Within ωB97M-V//ωB97X-D3(BJ), the gas-phase dissociation NbCl5(CO)⁻ → NbCl4(CO) + Cl⁻ (remark: not checked against measurements) is found to have a 0 K dissociation energy of 2.58 eV.
Within ωB97M-V//ωB97X-D3(BJ), the gas-phase dissociation AlCl2(OPh)⁺ → AlCl(OPh)⁺ + Cl (remark: not checked against measurements) is found to have a 0 K dissociation energy of 4.16 eV.
the gas-phase dissociation GeCl2(OH)⁻ → GeCl2⁻ + OH was studied in ωB97M-V//ωB97X-D3(BJ) (remark: not checked against measurements), where its 0 K dissociation energy equals 4.28 eV.
Within ωB97M-V//ωB97X-D3(BJ), the gas-phase dissociation MoCl4(OEt)⁺ → MoCl3(OEt)⁺ + Cl (remark: not checked against measurements; far from the other functionals; the ion is at best metastable) is found to have a 0 K dissociation energy of 1.56 eV.
the gas-phase Cl-loss channel [BCl<sub>2</sub>(NH<sub>3</sub>)]⁺ → [BCl(NH<sub>3</sub>)]⁺ + Cl was studied in ωB97M-V//ωB97X-D3(BJ) (remark: not checked against measurements), where its 0 K dissociation energy equals 5.43 eV.
Within ωB97M-V//ωB97X-D3(BJ), the gas-phase Br-loss channel [GeBrI]⁺ → [GeI]⁺ + Br (remark: not checked against measurements) is found to have a 0 K dissociation energy of 1.20 eV.
the gas-phase dissociation Rh(Me-amd)(C2H4)⁺ → Rh(Me-amd) + C2H4⁺ (Me-amd: N,N'-dimethylacetamidinato) was studied in ωB97M-V//ωB97X-D3(BJ) (remark: not checked against measurements; a ground state's spin is unsure), where its 0 K dissociation energy equals 5.62 eV.
anion dissociation (CoOI<sub>2</sub>⁻ → CoI<sub>2</sub>⁻ + O, gas phase) was studied in ωB97M-V//ωB97X-D3(BJ) (remark: not checked against measurements; unsure, as CCSD(T) disagrees), where its 0 K dissociation energy equals 3.33 eV.